r2SCAN gives the oxygen vacancy with an added hydrogen atom near the interface of SiO$_2$ deposited on the polar faces of GaN (5.8 Å into amorphous SiO$_2$ from interface 1 (Ga face, (0001), of GaN)) (remark: one site in one model; one charge is only metastable; the same calculation in HSE06 missed its lab check) an ε(+1/0) − E$_{VBM}$, GaN of 2.97 eV and an ε(+1/-1) − E$_{VBM}$, GaN of 2.57 eV.